First-principles data

OCH₃-functionalized (101) face of α-cristobalite SiO₂ (4.9 groups/nm²), band of the O-C stretch of CH3 bonded to O (mixed with the Si-O stretch of O bonded to C and Si; 8 modes per cell), 1.6 nm² cell | r2SCAN+rVV10 (remark: such values missed their lab check in r2SCAN+rVV10) | ω_harm (lowest mode of the band) 1107 cm^-1 | maximum harmonic wavenumber among the band's modes 1139 cm^-1 | ν̃_harm (E ⊥ surface) 1139 cm^-1 | ω_harm (E ∥ surface) 1131 cm^-1
Ge(100)-p(2×2) (clean, buckled dimers), band of the symmetric C-H stretch of CH3 bonded to N (5 modes per cell) at the reacting site after the step Hf(NMe2)4 → Hf(NMe2)3* + NMe2*, 1.3 nm² cell | r2SCAN+rVV10 (remark: the product may have lower forms) | ω_harm (lowest mode of the band) 2944 cm^-1 | maximum harmonic wavenumber among the band's modes 2967 cm^-1
β-Si₃N₄(101̄0) covered with NH₂ (4.5 nm⁻²) and NH (4.5 nm⁻²), band of the scissor of NH2 bonded to Si (6 modes per cell) at the reacting site before the step N-H* + HfCl4 → N-HfCl3* + HCl, 1.3 nm² cell | r2SCAN+rVV10 (remark: such values missed their lab check in r2SCAN+rVV10) | ω_harm (lowest mode of the band) 1582 cm^-1 | maximum harmonic wavenumber among the band's modes 1606 cm^-1